theta-tantalum mononitride in P-6m2, (11-20) surface, 5.9 Å film / PW91 / density of states within about 0.2 eV of the Fermi energy: 0.559 states/eV per atom